{"compound": "In4Ni2Sc3", "space_group": "P-6, No. 174", "system": "Cd_In (11-fold site), 1 in 12", "method": "r²SCAN", "DOS within ~0.4 eV of EF [states/eV per atom]": 0.396}
{"compound": "Co9Se8", "space_group": "I4/mmm, No. 139", "system": "neutral V_Se (5-fold site), 34-atom cell", "method": "GGA-PBEsol", "DOS within ~0.4 eV of EF [states/eV per atom]": 0.769, "near-EF spin polarization [%]": -16.29, "cell spin magnetic moment [μB]": 4.318, "maximum local spin moment [μB]": 1.110}
{"compound": "In4Ir2Y3", "space_group": "P-6, No. 174", "system": "neutral Ir_Y, 27-atom cell", "method": "GGA-PBEsol", "DOS within ~0.4 eV of EF [states/eV per atom]": 0.536}
{"compound": "La2Pd3AgP4", "space_group": "P-4m2", "method": "vdW-DF2", "DOS within ~0.4 eV of EF [states/eV per atom]": 0.426}
{"compound": "Sn2AlY", "space_group": "P4/mmm, No. 123", "system": "neutral H_i, 32-atom cell", "method": "GGA-PBEsol", "DOS within ~0.4 eV of EF [states/eV per atom]": 0.433}
{"compound": "WVNb", "space_group": "Imma, No. 74", "method": "rev-vdW-DF2", "DOS within ~0.4 eV of EF [states/eV per atom]": 0.600}
{"compound": "C14 WBe2", "system": "neutral H_i, 36-atom cell", "method": "LAK", "DOS within ~0.4 eV of EF [states/eV per atom]": 0.172}
{"compound": "AlCu2PtSc4", "space_group": "R-3m, No. 166", "system": "Ni_Cu, 1 in 8", "method": "r²SCAN", "DOS within ~0.4 eV of EF [states/eV per atom]": 0.605}